Simulation summary

Calculations on a near-interface Si dangling bond with three Si back-bonds at Al₂O₃/Si(001) (0.5 Å into the Si from interface 2, the lower (001) face of Si against Al2O3, total charge 0, reaction: Si-F + H2O → Si-OH + HF) with HSE (remark: one path at one site in one model; an end point may not be fully relaxed; the path dips below its end; not checked against measurements) yield an energy of the final state relative to the neutral passivated site alone and H2O in the gas of 0.27 eV. Calculations on a near-interface Si dangling bond with three Si back-bonds at HfO₂/Si(001) (0.7 Å into the Si from interface 2, the lower (001) face of Si against HfO2, total charge 0, reaction: Si-Cl + H2O → Si-OH + HCl) with r²SCAN (remark: one path at one site in one model; an end point may not be fully relaxed; the path dips below its end; not checked against measurements) yield an energy of the final state relative to the neutral passivated site alone and H2O in the gas of -0.02 eV. With HISS, we obtain for a Ga DB backed by three As atoms near the In₀.₅Ga₀.₅As(110)/Al₂O₃ interface (1.2 Å into the In0.5Ga0.5As from interface 1, the upper (110) face of In0.5Ga0.5As against Al2O3, total charge 0, reaction: Ga-H + H2O → Ga-OH + H2) (remark: one path at one site in one model; the products have a lower arrangement; not checked against measurements) an energy of the final state relative to the neutral passivated site alone and H2O in the gas of -0.35 eV.